Computed values

Task: estimate the harmonic transition-state theory on r2SCAN+rVV10//rev-vdW-DF2 result for the surface reaction O<sub>3</sub>(ads) → O<sub>2</sub>(ads) + O(ads) on Cp-covered Rh(211) (1.7 Cp nm⁻²) (surface cell area 1.78 nm²) (remark: the same calculation in rev-vdW-DF2 missed its lab check on clean surfaces' barriers; it may split as it lands; the search may have missed a lower arrangement of the layer; no saddle was found on the path; the slab's lower magnetic state isn't used).
Answer: 300 °C reverse rate constant per site at unit coverages, log10(k/s⁻¹) -12.1

Q: What does r2SCAN with HSE06 band edges give for interstitial Pd in InAlP2 (P-4m2) (in the growth that favours it most, with chemical potentials relative to the elements of -0.79 eV for Pd) (remark: a lower state may be missing; not checked against measurements)?
A: The ΔE<sub>f</sub>(q = +1) with the Fermi energy at the VBM is 1.29 eV, the ΔE<sub>f</sub>(q = 0) with the Fermi energy at the VBM is 1.51 eV and the defect formation enthalpy with the Fermi energy at midgap is 1.51 eV.

Q: What does RPBE//rev-vdW-DF2 give for CH<sub>3</sub>OH* on hfac-precovered Ru(0001) (1.3 hfac/nm²) (1.59 nm² cell, hfac: hexafluoroacetylacetonate) (remark: the same calculation in rev-vdW-DF2 missed its lab check on clean surfaces)?
A: The ΔE<sub>ads</sub> (negative for stable adsorption) is -0.32 eV.

Task: estimate the optB88-vdW//rev-vdW-DF2 result for SiFI3(a) → SiFI2(a) + I(a) on CoSi2(110)-Co/Si (remark: not checked against measurements).
Answer: energy change of the surface reaction, each species adsorbed on its own -1.39 eV

Q: What does DD-PBE0 on HSE06 geometries give for a substitutional aluminum dopant neighboring a substitutional sulfur dopant (AlGe–SGe) in diamond-cubic germanium (at the measured lattice, charge 0, spin 1/2, about C3v symmetry, nucleus: Ge with 4 Ge at 2.45 Å, 6.1 Å from the atom with the most spin, mean of 6 alike) (remark: the cell is far too small for this state; sensitive to the k-mesh)?
A: The Voronoi spin population of the atom is 0.012 electrons.

Q: What does r2SCAN give for Si on La's site next to interstitial H in hexagonal La2O3 (P-3m1) (charge +2, C1 but nearly Cs symmetry, local vibrational mode: the 5th highest of 7, mainly a stretch of O-Si) (remark: its lab check passed, but had no case like this; may depend on the cell's size and k-points)?
A: The change in harmonic wavenumber when the defect's silicon-28 atom is replaced by silicon-30 is -4.3 cm-1 and the change in harmonic vibrational frequency on ¹⁸O labelling of one ¹⁶O lying 1.67 Å from the Si of the defect is -29.5 cm-1.

Q: What does r2SCAN+rVV10 give for Sb_6 adsorbed on TMS-functionalized α-cristobalite SiO<sub>2</sub>(101) (2.4 O-TMS and 2.4 OH groups per nm²) (putative global minimum, unreacted with the surface) (remark: this method missed its lab check; may include a change of the surface itself)?
A: The binding energy per atom relative to free atoms (positive = bound) is 2.32 eV, the dissociation energy into adsorbed 4-atom and 2-atom clusters is 1.28 eV and the dissociation energy into adsorbed 3-atom and 3-atom clusters is 2.60 eV.

Task: estimate the r2SCAN+rVV10 result for an isolated Y adatom on the clean (010) surface of NiSi (space group Pnma, shortest axis b) (remark: this method missed its lab check on barriers; the adatom is metastable, as it's lower once it enters or rearranges the surface; it may sink or react before it hops; the thin slab distorts; the surface is metastable, as it has a lower form).
Answer: minimum activation energy for surface diffusion by hopping 1.422 eV

Task: estimate the BEEF-vdW on rev-vdW-DF2 geometries result for an ordered monolayer of the thiol C11H25NS (R-SH → RS* + ½ H2, R = 11-aminoundecyl) on bare Ag(111) (4.63 molecules per nm², 1 per cell) (remark: not checked against measurements).
Answer: substrate work function before coating 4.65 eV

Task: estimate the HSE06 result for an oxygen vacancy near the a-SiO<sub>2</sub>/β-Ga<sub>2</sub>O<sub>3</sub>(-201) interface (6.1 Å into the β-Ga2O3 from interface 1, at a site bonded to 4 Ga, Fermi level at the VBM of β-Ga2O3, against O2 molecules) (remark: one site in one model; not checked against measurements).
Answer: ΔE<sub>f</sub>, charge state +1 2.09 eV and ΔE<sub>f</sub>, charge state 0 4.89 eV

Q: What does RPBE on r2SCAN geometries give for a neutral vacant ruthenium site (VRu) in ruthenium aluminide (Pm-3m) (chemical-potential range limited by precipitation of the pure elements or by vacancies forming spontaneously, without other compounds as competing phases) (remark: not checked against measurements)?
A: The Ru-rich formation energy is 1.62 eV and the Al-rich formation energy is 0.35 eV.

Q: What does DD-PBE0 on HSE06 geometries give for Cd on Ga's site next to Mg on Ga's site in zinc-blende GaP (F-43m) (charge -1, spin 1/2, about Cs symmetry, nucleus: Ga with 4 P at 2.30 to 2.37 Å, 2.3 Å from the atom with the most spin, mean of 2 alike)?
A: The Voronoi spin population of the atom is 0.001 electrons.

Task: estimate the DD-PBE0 on HSE06 geometries result for a sulfur substitutional on oxygen neighboring a tungsten substitutional on hafnium (SO–WHf) in monoclinic hafnium oxide (P2<sub>1</sub>/c) (charge 0, spin 1, on the O site with 3 Hf at a mean 2.08 Å, about C1 symmetry, nucleus: W with 6 O at 2.07 to 2.18 Å and 1 S at 2.28 Å, part of the defect and with the most spin) (remark: transition-metal guests' couplings missed their lab check; the orbital term is left out, and may be large; the isotropic part lacks core polarization).
Answer: anisotropic ¹⁸³W hyperfine coupling constant b (A∥ = a + 2b) 10.1 MHz

Q: What does r2SCAN give for an O atom (bonded to 1 Ga and 2 Zn at 1.82 to 1.93 Å) in amorphous gallium-zinc oxide (1:5 Ga:Zn) (pristine structure from quench run 5) (remark: such values missed their lab check; a learned potential made the glass)?
A: The ¹⁷O quadrupole coupling constant (C_Q) is 5.89 MHz and the electric field gradient asymmetry parameter is 0.31.

Task: estimate the PBEsol on HSE06 geometries result for a substitutional germanium dopant neighboring a substitutional tellurium dopant (GeSi–TeSi) in diamond cubic silicon (charge +1, spin 1/2, about C3v symmetry, nucleus: Si with 4 Si at 2.35 to 2.36 Å, 5.73 Å from the atom with the most spin, mean of 3 alike) (remark: probably depends on the cell's size; sensitive to the k-mesh; the isotropic part lacks core polarization).
Answer: ²⁹Si Fermi contact term -18.2 MHz and anisotropic part b of the silicon-29 hyperfine interaction (where A∥ = a + 2b) -0.24 MHz

Task: estimate the r2SCAN result for GaP (F-43m) with O on 6.25% of the P sites (1.5×10²¹ cm⁻³) (periodic array of neutral dopants, at the undoped r2SCAN lattice, site symmetry -43m) (remark: not checked against measurements).
Answer: mean NN distance d<sub>NN</sub> of O 2.150 Å, shift of O away from its nominal lattice site 0.00 Å and average bond length of the replaced host atom before doping 2.361 Å

Task: estimate the r2SCAN + T-matrix result for a zirconium substitutional on aluminum (ZrAl) in wurtzite aluminum nitride (P6<sub>3</sub>mc) (-1 charge state with 2 unpaired e⁻) (remark: not checked against measurements; the defect's scattering is probably a little low; a charged defect's resonance can depend on the cell's size; leaves out scattering by the defect's spin or reorientation).
Answer: lowest phonon scattering resonance frequency (sharp or broad) from phase-shift analysis 4.3 THz

Q: What does binary-encounter-Bethe (BEB) theory on G0W0 levels//ωB97X-D3(BJ) give for gaseous AsF4 (name: arsenic tetrafluoride) (remark: not checked against measurements)?
A: The electron energy at the ionization cross section maximum is 112 eV.

Task: estimate the HSE06 result for a gold substitutional on titanium (AuTi) in antiferrodistortive strontium titanate (total magnetic moment 0 μB for q = +1 and 1 μB for q = 0) (remark: one charge is never the lowest (negative U); depends on the cell's size; may include a distortion of the host itself; such energies were too low in their lab check).
Answer: vertical defect-to-conduction-band transition energy, initial charge 0 2.76 eV, classical (Franck-Condon) emission energy for radiative hole capture at charge 0 0.59 eV and vertical optical ionization energy, hole to the valence band, initial charge state +1 3.31 eV

Task: estimate the PBEsol result for Sn replacing Au at the Σ7 (321)[-111] symmetrical tilt grain boundary in face-centred cubic Au (GB coverage of one Sn atom per 0.32 nm², uniaxial strain along the GB normal at 0 K with no lateral strain, 44-site bicrystal supercell, shortest dimension 5.1 Å, 12 Å between GBs, zero strain at the solute-free bicrystal length, positive in tension).
Answer: normal component of stress at 0% extension -1.6 GPa, normal component of stress at 3% extension 3.7 GPa, normal component of stress at 6% extension 7.1 GPa, normal component of stress at 9% extension 9.1 GPa and normal component of stress at 10.5% extension 9.8 GPa

Task: estimate the HSE06 on r2SCAN geometries result for an O atom (bonded to 2 In and 1 Ga; 3.18 Å from the defect) at an O vacancy holding two H (charge +2; as one H on metal and a hydroxyl; the missing O was bonded to 2 Ga; nearest metals Ga at 1.8 Å, Ga at 2.0 Å, Ga at 2.7 Å, In at 3.3 Å and In at 3.5 Å) in amorphous indium-gallium oxide (1:2 In:Ga) (remark: such values missed their lab check; a learned potential made the glass; the sign means little, as η is near 1).
Answer: ¹⁷O quadrupole coupling constant (C_Q) -4.77 MHz

Q: What does r2SCAN+rVV10 on rescaled rev-vdW-DF2 geometries give for substitutional Rh on the Ti site 4.2 Å below the Si-terminated C49-TiSi<sub>2</sub>(021) surface (a < c < b axis convention) (remark: the same calculation in rev-vdW-DF2 missed its lab check on pure metals; the real surface would probably be partly covered by its own adatoms)?
A: The substitution energy of Rh for Ti relative to bulk Rh and bulk Ti is 1.91 eV and the seg. energy (ref. like site at depth 4.5 Å, negative favors this site) is 0.04 eV.

Task: estimate the rev-vdW-DF2 result for solid Os(C11H18)(cod) (C11H18 has SMILES C=C(CC(C)=C([CH2-])C)[C-](C)C) (molecular crystal, P21/c symmetry, primitive-cell Z = 4, hypothetical structure with the Ru analogue as template).
Answer: volumetric mass density 1.903 g/cc and lattice repeat distance along the unique axis 11.531 Å

Task: estimate the r2SCAN result for O_i at the Ga core of the Lomer edge dislocation in gallium arsenide (F-43m) (Burgers vector 1/2⟨110⟩, line along ⟨110⟩, glide plane (001), core structure: 5/7 ring, one defect per 16.0 Å of line) (remark: this method missed its lab check in Si; may be much too strong, as the cell's other dislocations add to the shear; the clean dislocation would itself be charged; the crystal between the cell's cores is strongly sheared).
Answer: defect–dislocation interaction energy at defect charge q = 0, with attraction counted as positive 1.63 eV